DFT results

Formula, Symmetry, Functional, Net moment [μB per atom]
Hf5Fe2Cu, Cmcm, r²SCAN, 0.00